Sr3ZnN (space group Pm-3m, No. 221) by r²SCAN+SOC => near-Fermi-level density of states (DOS, window half-width ≈ 0.4 eV) 0.707 states/eV per atom
Y2Pt6P (space group C2/m) by HISS => near-Fermi-level density of states (DOS, window half-width ≈ 0.4 eV) 0.272 states/eV per atom
MoP (molybdenum phosphide) (space group P3m1, No. 156), Bi_Mo center, 1 in 18 by HISS => near-Fermi-level density of states (DOS, window half-width ≈ 0.4 eV) 0.268 states/eV per atom
Ta3Nb2Mo2P7 (space group P3m1, No. 156), Hf_Nb center (site 2 of 2), 1 in 6 by HSE06 => near-Fermi-level density of states (DOS, window half-width ≈ 0.4 eV) 0.251 states/eV per atom
Ni3CuAl6 (space group P3m1, No. 156), Au_Cu center, 1 in 4 by MGGAC => near-Fermi-level density of states (DOS, window half-width ≈ 0.4 eV) 0.215 states/eV per atom
Fe3C (iron carbide) (space group R-3c, No. 167) by mTASK => near-Fermi-level density of states (DOS, window half-width ≈ 0.4 eV) 0.483 states/eV per atom, degree of spin polarisation around EF -52.22 %, largest atomic spin magnetic moment 2.434 μB
La6GeBi2Te3 (space group C2/m), neutral Bi interstitial, 36-atom cell by HSE06 => near-Fermi-level density of states (DOS, window half-width ≈ 0.4 eV) 0.309 states/eV per atom
quaternary Heusler CrFeCoGa, Mo_Cr center, 1 in 8 by LDA => near-Fermi-level density of states (DOS, window half-width ≈ 0.4 eV) 1.141 states/eV per atom, degree of spin polarisation around EF 64.19 %, total spin moment per cell 16.12 μB, largest atomic spin magnetic moment 1.513 μB
Co5Ge (space group Cmmm, No. 65), neutral V_Co center (site 1 of 3), 36-atom cell by r²SCAN+rVV10 => near-Fermi-level density of states (DOS, window half-width ≈ 0.4 eV) 0.765 states/eV per atom, degree of spin polarisation around EF -58.20 %, total spin moment per cell 49.84 μB, largest atomic spin magnetic moment 1.929 μB
BaZn2Al (space group R-3m, No. 166) by PBEsol => near-Fermi-level density of states (DOS, window half-width ≈ 0.4 eV) 0.638 states/eV per atom
GaAlNAs (space group P222_1, No. 17) by LDA => near-Fermi-level density of states (DOS, window half-width ≈ 0.4 eV) 0.167 states/eV per atom
Ta3B2 (space group P4/mbm), Cu substituting for Ta (12-fold site), 8.33% Cu by PBEsol => near-Fermi-level density of states (DOS, window half-width ≈ 0.4 eV) 0.322 states/eV per atom
MgZr6Al (space group P4/mmm, No. 123) by BEEF-vdW => near-Fermi-level density of states (DOS, window half-width ≈ 0.4 eV) 0.982 states/eV per atom
Ir3RhAl4 (space group I4/mmm), Zn substituting for Al, 1 in 16 by r2SCAN => near-Fermi-level density of states (DOS, window half-width ≈ 0.4 eV) 0.216 states/eV per atom
HfTaSe (space group P4/nmm, No. 129), Mo_Ta center, 1 in 8 by r²SCAN+D3(BJ) => near-Fermi-level density of states (DOS, window half-width ≈ 0.4 eV) 0.489 states/eV per atom
La2Pd4AuSb3 (space group C222, No. 21) by HISS => near-Fermi-level density of states (DOS, window half-width ≈ 0.4 eV) 0.286 states/eV per atom
Sc2C (space group P-3m1), Lu substituting for Sc, 1 in 18 by SG4 => near-Fermi-level density of states (DOS, window half-width ≈ 0.4 eV) 0.811 states/eV per atom
1T-niobium disulphide, Si_S center, 5.56% Si by MS1 => near-Fermi-level density of states (DOS, window half-width ≈ 0.4 eV) 0.485 states/eV per atom
NbMo3S2Se6 (space group P3m1, No. 156) by vdW-DF-cx => near-Fermi-level density of states (DOS, window half-width ≈ 0.4 eV) 0.231 states/eV per atom
MgScPt (space group Pnma, No. 62), neutral V_Pt center, 24-atom cell by r2SCAN => near-Fermi-level density of states (DOS, window half-width ≈ 0.4 eV) 0.660 states/eV per atom
LaRh4Sn6 (space group I-42m, No. 121), Pb_Sn center (site 1 of 2), 1 in 18 by r²SCAN+SOC => near-Fermi-level density of states (DOS, window half-width ≈ 0.4 eV) 0.405 states/eV per atom
Fe5AgGe2 (space group R3m, No. 160), close pair by HSE06 => near-Fermi-level density of states (DOS, window half-width ≈ 0.4 eV) 0.297 states/eV per atom, degree of spin polarisation around EF -33.47 %, total spin moment per cell 28.93 μB, largest atomic spin magnetic moment 3.070 μB
L21 TiPd2Al, Mo_Ti center, 1 in 8 by PBEsol => near-Fermi-level density of states (DOS, window half-width ≈ 0.4 eV) 0.770 states/eV per atom
Ca5Sn2Sb (space group I4/mcm, No. 140), neutral N_i center, 32-atom cell by PBEsol => near-Fermi-level density of states (DOS, window half-width ≈ 0.4 eV) 0.366 states/eV per atom